Within DFT (r2SCAN), RhSi (P213) (B20 structure, in shear on (001) along [100], other stresses relaxed) is found to have a Rh–Rh distance for the most elongated Rh–Rh neighbor pair under 15.8% shear strain of 3.216 angstrom, a Rh–Rh distance for the most elongated Rh–Rh neighbor pair under 17.5% shear strain of 3.283 angstrom, a Rh–Rh distance for the most elongated Rh–Rh neighbor pair under 18.4% shear strain of 3.324 angstrom, a Rh–Rh distance for the most elongated Rh–Rh neighbor pair under 19.2% shear strain of 3.368 angstrom and a Rh–Rh distance for the most elongated Rh–Rh neighbor pair under 21% shear strain of 3.569 angstrom.